We ran r²SCAN+U on iron oxyfluoride (P2₁/c, no. 14) and found that its nearest neighbours (Fe–O) is 1.85 Å and its nearest neighbours (Fe–F) is 2.05 Å. When HfZr₂TaN₄ (P2/m, no. 10) is calculated with DFT-r2SCAN, the nearest neighbours (Ta–N) is 2.22 Å, the nearest neighbours (Hf–N) is 2.23 Å and the nearest neighbours (Zr–N) is 2.29 Å.